First-principles data

Mo(CO)4 adsorbate on Mo(110) | rev-vdW-DF2 | nearest-neighbor distance from adsorbate Mo to surface Mo 2.54 Å | minimum adsorbate–surface C–Mo distance 2.03 Å | minimum adsorbate–surface O–Mo distance 2.06 Å | length of the longest Mo-C bond within the adsorbed species 2.63 Å | length of the longest C-O bond within the adsorbed species 1.35 Å | length of the Mo–O bond in the adsorbed state 2.25 Å
Mo(N(CH3)2)N adsorbed on Mo/N-terminated β-Mo2N(001) | rev-vdW-DF2 | nearest-neighbor distance from adsorbate Mo to surface Mo 2.64 Å | minimum adsorbate–surface N–Mo distance 1.97 Å | length of the longest Mo-N bond within the adsorbed species 2.18 Å | length of the C–N bond in the adsorbed state 1.47 Å